Simulation summary

Calculations on the reactant complex of the gas-phase protolysis Ga(CH3)3 + HN(CH3)2 → Ga(N(CH3)2)(CH3)2 + CH4 (singlet) with ωB97X-D3(BJ) yield a relative entropy at 298 K and 1 bar (vs. separated reactants) of -163.3 J/(mol K) and a sum of Hirshfeld atomic charges Σq over the fragment from reactant 1 of -0.29 e. With ωB97X-D3(BJ), we obtain for the pre-reactive complex for gas-phase ligand exchange between ZrH3Cl and SiH4 to form ZrH4 and SiH3Cl (spin multiplicity 1) a relative entropy at 298 K and 1 bar (vs. separated reactants) of -126.8 J/(mol K), a Zr–Si bond length (additional bond between the reactants) of 2.82 angstrom, a Mayer bond order of the additional Zr–Si bond between the two reactants of 0.42, a Zr–H bond length (additional bond between the reactants) of 2.24 angstrom, a Mayer bond order of the additional Zr–H bond between the two reactants of 0.14 and a sum of Hirshfeld atomic charges Σq over the fragment from reactant 1 of -0.18 e. Calculations on the encounter complex in the gas-phase protolytic reaction of Ga(C2H5)3 with CH3CH2OH yielding Ga(CH3CH2O)(C2H5)2 and C2H6 (spin multiplicity 1) with ωB97X-D3(BJ) yield a relative entropy at 298 K and 1 bar (vs. separated reactants) of -163.2 J/(mol K) and a sum of Hirshfeld atomic charges Σq over the fragment from reactant 1 of -0.23 e. Calculations on the product complex for the gas-phase ligand-exchange reaction InCl3 + SiH(CH3)3 → InHCl2 + SiCl(CH3)3 (spin multiplicity 1) with ωB97X-D3(BJ) yield a relative entropy at 298 K and 1 bar (vs. separated reactants) of -146.7 J/(mol K) and a sum of Hirshfeld atomic charges Σq over the fragment from reactant 1 of -0.16 e. Calculations on the reactant complex of the gas-phase reaction Si(CH3)2(N(CH3)2)2 + Si(NH2)(OSiH3)3 → Si(CH3)2(NH2)(N(CH3)2) + Si(OSiH3)3(N(CH3)2) (singlet; second reactant: a molecular model of an amino group on oxide; surface modeled: silicon oxynitride) with ωB97X-D3(BJ) yield a relative entropy at 298 K and 1 bar (vs. separated reactants) of -196.6 J/(mol K) and a sum of Hirshfeld atomic charges Σq over the fragment from reactant 1 of 0.09 e. Calculations on the pre-reactive complex of the abstraction NbI5 + SiCl3 → NbI4 + SiCl3I in the gas phase (doublet state) with ωB97X-D3(BJ) yield a relative entropy at 298 K and 1 bar (vs. separated reactants) of -155.6 J/(mol K), a sum of Hirshfeld atomic charges Σq over the fragment from reactant 1 of 0.12 e and a sum of atomic spin populations over the first reactant of 0.13. With ωB97X-D3(BJ), we obtain for the product complex of the gas-phase abstraction RuF5 + CH3 → RuF4 + CH3F (quintet) a relative entropy at 298 K and 1 bar (vs. separated reactants) of -113.2 J/(mol K), a sum of Hirshfeld atomic charges Σq over the fragment from reactant 1 of -0.23 e and a sum of atomic spin populations over the first reactant of 3.99. Calculations on the reactant complex of the gas-phase protolysis Rh(cod)Cp + HBr → Rh(cod)Br + CpH (singlet; cod: 1,5-cyclooctadiene) with ωB97X-D3(BJ) yield a relative entropy at 298 K and 1 bar (vs. separated reactants) of -143.1 J/(mol K) and a sum of Hirshfeld atomic charges Σq over the fragment from reactant 1 of 0.04 e. With ωB97X-D3(BJ), we obtain for an intermediate complex in the ligand exchange AlF3 + SnCl4 → AlClF2 + SnCl3F in the gas phase (singlet, with both the reactant and the product bonds) a relative entropy at 298 K and 1 bar (vs. separated reactants) of -146.6 J/(mol K) and a sum of Hirshfeld atomic charges Σq over the fragment from reactant 1 of -0.19 e. With ωB97X-D3(BJ), we obtain for the reactant complex of the gas-phase oxidative addition Ir(Me-amd)(CO)2 + CH3CH2I → Ir(Me-amd)(C2H5)I(CO)2 (singlet; Me-amd: N,N'-dimethylacetamidinate) a relative entropy at 298 K and 1 bar (vs. separated reactants) of -163.6 J/(mol K) and a sum of Hirshfeld atomic charges Σq over the fragment from reactant 1 of 0.00 e. With ωB97X-D3(BJ), we obtain for the pre-reactive complex of H with Sb(N(CH3)2)3 ahead of the gas-phase abstraction to Sb(CH3NCH2)(N(CH3)2)2 + H2 (doublet state) a relative entropy at 298 K and 1 bar (vs. separated reactants) of -95.0 J/(mol K), a Sb–H bond length (additional bond between the reactants) of 1.81 angstrom, a Mayer bond order of the additional Sb–H bond between the two reactants of 0.76, a sum of Hirshfeld atomic charges Σq over the fragment from reactant 1 of 0.07 e and a sum of atomic spin populations over the first reactant of 0.77. Calculations on an intermediate of the gas-phase silylation Rh(acac)(cod) + SiHCl3 → Rh(SiCl3)(cod) + Hacac (singlet, whose only reacting bonds are the old Rh-O and the new Rh-Si; Hacac: acetylacetone (enol), acac: acetylacetonate, cod: 1,5-cyclooctadiene) with ωB97X-D3(BJ) yield a relative entropy at 298 K and 1 bar (vs. separated reactants) of -182.0 J/(mol K), a Rh–H bond length (additional bond between the reactants) of 1.54 angstrom, a Mayer bond order of the additional Rh–H bond between the two reactants of 0.81 and a sum of Hirshfeld atomic charges Σq over the fragment from reactant 1 of 0.25 e. With ωB97X-D3(BJ), we obtain for the reactant complex (RC) of the oxidative addition MoCl4(g) + Cl2(g) → MoCl6(g) (multiplicity = 3) a relative entropy at 298 K and 1 bar (vs. separated reactants) of -127.4 J/(mol K), a sum of Hirshfeld atomic charges Σq over the fragment from reactant 1 of -0.17 e and a sum of atomic spin populations over the first reactant of 1.99. With ωB97X-D3(BJ), we obtain for the reactant complex of the gas-phase abstraction Rh(Me-amd)(CO)2 + Br → Rh(CH3NC(CH3)NCH2)(CO)2 + HBr (doublet; Me-amd: N,N'-dimethylacetamidinate) a relative entropy at 298 K and 1 bar (vs. separated reactants) of -129.3 J/(mol K), a Rh–Br bond length (additional bond between the reactants) of 2.58 angstrom, a Mayer bond order of the additional Rh–Br bond between the two reactants of 0.86, a sum of Hirshfeld atomic charges Σq over the fragment from reactant 1 of 0.36 e and a sum of atomic spin populations over the first reactant of 0.75. With ωB97X-D3(BJ), we obtain for the reactant complex of the gas-phase reaction MoH2Cp2 + Si(NH2)(OSiH3)3 → MoH(NHSi(OSiH3)3)Cp2 + H2 (singlet; second reactant: a molecular model of an amino group on oxide; surface modeled: silicon oxynitride) a relative entropy at 298 K and 1 bar (vs. separated reactants) of -189.1 J/(mol K) and a sum of Hirshfeld atomic charges Σq over the fragment from reactant 1 of 0.09 e. With ωB97X-D3(BJ), we obtain for an intermediate of the gas-phase ligand exchange Ru(dmpd)2 + AlCl3 → Ru(dmpd)Cl + Al(dmpd)Cl2 (singlet, with both the old and the new bonds; dmpd: 2,4-dimethylpentadienyl) a relative entropy at 298 K and 1 bar (vs. separated reactants) of -170.8 J/(mol K) and a sum of Hirshfeld atomic charges Σq over the fragment from reactant 1 of 0.29 e.